We ran harmonic transition-state theory on rev-vdW-DF2 on the reaction Al(iPr-amd)(CH3)2* → Al(iPr-amd)(CH3)* + CH3* on Al/Co-terminated CoAl(110) (iPr-amd: N,N'-diisopropylacetamidinate) (remark: this method missed its lab check on barriers) and found that its log10 of the forward rate constant in s⁻¹ (200 °C) is 12.6, its log10 of the forward rate constant in s⁻¹ (300 °C) is 12.6, its log10 of the forward rate constant in s⁻¹ (400 °C) is 12.6, its log10 of the backward rate constant in s⁻¹ (300 °C, per site at unit coverages) is 4.0 and its log10 of the reaction probability per collision from the gas (300 °C) is 0.0.
When the reaction O-SiMe3* + H → O-SiMe2* + CH4 (ligand's removal by a hydrogen atom; following O-H* + SiMe3(NMe2) → O-SiMe3* + HNMe2; the grafted Si is bonded to one O of the surface) on alpha-cristobalite SiO<sub>2</sub> (101) surface, single silanol coverage 4.9 /nm² (1.63 nm² cell) is calculated with transition-state theory on r2SCAN+rVV10 (remark: not checked against measurements; a lower path may exist), the log10 of the rate of crossing the barrier in s⁻¹ (from the gas at 1 Torr, per free site, 100 °C) is -7.7, the log10 of the rate of crossing the barrier in s⁻¹ (from the gas at 1 Torr, per free site, 200 °C) is -5.1, the log10 of the rate of crossing the barrier in s⁻¹ (from the gas at 1 Torr, per free site, 300 °C) is -3.4 and the log10 of the rate of crossing the barrier in s⁻¹ (from the gas at 1 Torr, per free site, 400 °C) is -2.3.
When one Ne atom in organosilicate glass (SiCOH) with two methyl groups to three Si (modelled as Si27C18O45H54) is calculated with transition-state theory on r2SCAN on r2SCAN+rVV10 geometries (remark: not checked against measurements; the glass is a bond-switching model; uncertain by an order of magnitude or more; a real film may be far more permeable; in some cells a lower path may be missing, or the top is approximate, as no saddle converged), the log10 of the permeability in mol/(m s Pa) (dilute gas, 25 °C, median over 5 cells) is -14.9, the log10 of the permeability in mol/(m s Pa) (dilute gas, 200 °C, median over 5 cells) is -14.2 and the log10 of the permeability in mol/(m s Pa) (dilute gas, 400 °C, median over 5 cells) is -13.8.
We ran binary-encounter-Bethe (BEB) theory on Hartree-Fock orbitals with an ωB97M-V threshold on gaseous MgCp(NHMe) (name: (cyclopentadienyl)(methylamido)magnesium) (remark: not checked against measurements) and found that its electron-impact ionization rate coefficient (Maxwellian electrons, kT = 2 eV) is 1.1e-15 m³/s, its electron-impact ionization rate coefficient (Maxwellian electrons, kT = 3 eV) is 6.4e-15 m³/s, its electron-impact ionization rate coefficient (Maxwellian electrons, kT = 5 eV) is 3.2e-14 m³/s and its electron-impact ionization rate coefficient (Maxwellian electrons, kT = 10 eV) is 1.5e-13 m³/s.
We ran harmonic transition-state theory on optB88-vdW//rev-vdW-DF2 on the elementary step *Al(N(CH<sub>3</sub>)<sub>2</sub>)2Cl → *Al(N(CH<sub>3</sub>)<sub>2</sub>)Cl + *N(CH<sub>3</sub>)<sub>2</sub> over the Al–Sc-terminated Al<sub>3</sub>Sc (111) facet (remark: the same calculation in rev-vdW-DF2 missed its lab check on barriers) and found that its log10 of the forward rate constant in s⁻¹ (200 °C) is 6.1, its log10 of the forward rate constant in s⁻¹ (300 °C) is 7.3, its log10 of the forward rate constant in s⁻¹ (400 °C) is 8.2, its log10 of the backward rate constant in s⁻¹ (300 °C, per site at unit coverages) is 7.7 and its log10 of the reaction probability per collision from the gas (300 °C) is 0.0.
We ran r2SCAN with semicore states on an O atom (bonded to 2 Ga and 1 Zn at 1.82 to 2.00 Å) in melt-quenched amorphous InGaZnO<sub>4</sub> (quench rate 3 K/ps) (defect-free, quenched sample 7) (remark: such values missed their lab check; a learned potential made the glass) and found that its quadrupole coupling C_Q of ¹⁷O is 4.61 MHz.
When the band of the scissor of NH2 bonded to Al (the lower in wavenumber of 2 such; 6 modes per cell) on AlN(0001), with NH2 on three in four of the top Al atoms and NH3 on the rest (1.0 nm² cell) is calculated with r2SCAN+rVV10 (remark: the slab has an unscreened polarization field), the harmonic wavenumber (intensity-weighted mean) is 1504 cm-1 and the harmonic wavenumber with D in place of H is 1115 cm-1.
We ran HSE06 on Al<sub>C</sub> in C in Fd-3m, #227 (charge +1, spin 1, about C3v symmetry, nucleus: C with 3 C at 1.51 Å and 1 Al at 1.76 Å, 2.93 Å from the atom with the most spin) (remark: probably depends on the cell's size) and found that its principal ¹³C hyperfine value (smallest in size) is -2.62 MHz, its principal ¹³C hyperfine value (middle in size) is -2.62 MHz, its principal ¹³C hyperfine value (largest in size) is -3.53 MHz and its core-polarization part of the isotropic ¹³C hyperfine coupling is -0.61 MHz.
When the reaction Si(nPr)(OMe)3 → C6H15O3Si* + H* (by C-H scission; Si(nPr)(OMe)3 = trimethoxy(propyl)silane) on clean tungsten (110) surface (1.13 nm² cell, gas at 10 Pa) is calculated with transition-state theory on rev-vdW-DF2//r2SCAN+rVV10 (remark: this method missed its lab check on sticking probabilities; with estimated vibrations), the log10 of the reaction probability per collision (250 °C) is 0.0.
We ran ωB97M-V/C-PCM//B3LYP-D4 on the wet-etch step in which H<sub>2</sub>SO<sub>4</sub> in water breaks the Si-O bond of the SiO<sub>2</sub> cluster model SiF<sub>3</sub>-OSi(OH)<sub>3</sub> (3 further explicit waters, etchant at 1 mol/L, its parts already together, an alternative to the lowest path found, associative path) (remark: this method missed its lab check; rough, as a constrained structure stands in for a saddle) and found that its Gibbs energy barrier at 25 °C (largest rise from the reactants or any minimum reached first) is 71.8 kJ/mol.
When gaseous Cr(OH) (name: hydroxochromium) is calculated with ωB97M-V//ωB97X-D3(BJ), the ground-state spin multiplicity is 6.
We ran ωB97X-D3(BJ) on gaseous RuOBr2 (name: dibromooxoruthenium) (remark: a ground state's spin is unsure) and found that its Hirshfeld charge on the Ru atom is 0.50 e, its Hirshfeld charge on the O atom is -0.18 e and its Hirshfeld charge on each Br atom is -0.16 e.
When the gas-phase dissociative ionization e⁻ + HfCp(OMe)2 → HfCp(OMe)⁺ + OCH3 + 2 e⁻ is calculated with B2GP-PLYP-D3(BJ)//ωB97X-D3(BJ) (remark: not checked against measurements), the thermochemical threshold energy at 0 K is 10.95 eV.
When the gas-phase dissociative electron attachment e⁻ + Hacac → CH3C(O)CHC(CH2)OH + H⁻ (parent molecule: acetylacetone (enol)) is calculated with PBE0-D3(BJ)//ωB97X-D3(BJ) (remark: not checked against measurements), the thermochemical threshold energy at 0 K is 3.16 eV.
When gas-phase PClBr<sub>2</sub> fragmenting into PBr<sub>2</sub> and atomic chlorine is calculated with PBE0-D3(BJ)//ωB97X-D3(BJ) (remark: not checked against measurements), the bond dissociation energy at 0 K is 3.18 eV.
We ran r2SCAN+rVV10 on a single V adatom on monolayer MoS2 and found that its distance to the nearest S atom (at its lowest site) is 2.29 Å, its height above the clean surface's outermost atom (at its lowest site) is 1.32 Å, its Bader charge (at its lowest site) is 1.05 e and its magnitude of its Hirshfeld spin moment (at its lowest site) is 3.13 μB.